r2SCAN run on MgNi2IrC (space group P4/mmm, tetragonal) finished: average Bader volume of Mg = 5.3 Å^3, average Bader volume of Ni = 12.8 Å^3, average Bader volume of Ir = 20.4 Å^3, average Bader volume of C = 7.8 Å^3
r2SCAN run on CaMgO2 (space group Pnma, orthorhombic) finished: average Bader volume of Ca = 11.4 Å^3, average Bader volume of Mg = 4.8 Å^3, average Bader volume of O = 15.4 Å^3
r2SCAN+rVV10 run on C7H12O4 (space group P-1) finished: average Bader volume of C = 7.4 Å^3, average Bader volume of H = 5.1 Å^3, average Bader volume of O = 17.2 Å^3
r2SCAN run on La5Sn2C2 (space group Pbam, orthorhombic) finished: average Bader volume of La = 27.0 Å^3, average Bader volume of Sn = 43.3 Å^3, average Bader volume of C = 17.0 Å^3
r2SCAN+rVV10 run on C16H8F4N2 (space group C2/c, monoclinic) finished: average Bader volume of C = 9.5 Å^3, average Bader volume of H = 5.8 Å^3, average Bader volume of N = 15.7 Å^3, average Bader volume of F = 13.7 Å^3
r2SCAN run on AgIn4Ga5 (space group C2) finished: average Bader volume of Ag = 20.1 Å^3, average Bader volume of In = 23.7 Å^3, average Bader volume of Ga = 20.1 Å^3
r2SCAN run on NaCaZnScSi4O12 (space group C2, monoclinic) finished: average Bader volume of Na = 8.2 Å^3, average Bader volume of Ca = 11.7 Å^3, average Bader volume of Zn = 8.6 Å^3, average Bader volume of Sc = 8.2 Å^3, average Bader volume of Si = 2.8 Å^3, average Bader volume of O = 14.7 Å^3
r2SCAN run on Ca2Ni3AlGe4 (space group P-4m2, tetragonal) finished: average Bader volume of Ca = 13.1 Å^3, average Bader volume of Ni = 15.7 Å^3, average Bader volume of Al = 8.4 Å^3, average Bader volume of Ge = 21.4 Å^3
r2SCAN run on Zr4AlSn (space group I422, tetragonal) finished: average Bader volume of Zr = 20.2 Å^3, average Bader volume of Al = 21.5 Å^3, average Bader volume of Sn = 29.5 Å^3
r2SCAN run on CaGaSn (space group P3m1, trigonal) finished: average Bader volume of Ca = 15.5 Å^3, average Bader volume of Ga = 26.9 Å^3, average Bader volume of Sn = 35.9 Å^3
r2SCAN run on TiMoN2 (space group P4/mmm, tetragonal) finished: average Bader volume of Ti = 7.8 Å^3, average Bader volume of Mo = 10.9 Å^3, average Bader volume of N = 10.4 Å^3
r2SCAN+U run on Sr5Cr3O12Cl (space group P63, hexagonal) finished: average Bader volume of Sr = 16.9 Å^3, average Bader volume of Cr = 7.7 Å^3, average Bader volume of Cl = 28.7 Å^3, average Bader volume of O = 15.7 Å^3
r2SCAN run on Sr3Ga2Al4 (space group C2/m, monoclinic) finished: average Bader volume of Sr = 20.5 Å^3, average Bader volume of Ga = 32.8 Å^3, average Bader volume of Al = 25.9 Å^3
r2SCAN+rVV10 run on LiCuHg2Br6 (space group P1, triclinic) finished: average Bader volume of Li = 3.9 Å^3, average Bader volume of Cu = 13.8 Å^3, average Bader volume of Hg = 21.7 Å^3, average Bader volume of Br = 33.6 Å^3
r2SCAN+rVV10 run on C5H18CeClO10 (space group P-1, triclinic) finished: average Bader volume of Ce = 16.8 Å^3, average Bader volume of H = 3.2 Å^3, average Bader volume of C = 6.9 Å^3, average Bader volume of O = 17.0 Å^3, average Bader volume of Cl = 30.9 Å^3
r2SCAN run on RhPtGa4 (space group I41/amd, tetragonal) finished: average Bader volume of Rh = 20.5 Å^3, average Bader volume of Pt = 23.8 Å^3, average Bader volume of Ga = 14.5 Å^3